the vapor-phase conversion of GeH₄ and BCl₃ into GeH₃Cl and BHCl₂ by exchange of ligands was studied in ωB97X-D3(BJ), where its Ge–Cl internuclear separation for the new bond in the first-listed product equals 2.15 Å, its Mayer bond order (MBO) of the newly formed Ge–Cl bond in the first product equals 1.01, its first product's Hirshfeld charge on germanium equals 0.33 e, its new B–H bond length in the second product equals 1.19 Å, its second-product Mayer bond order for the newly created B–H bond equals 0.98 and its Hirshfeld charge of the boron atom in the second product equals 0.16 e.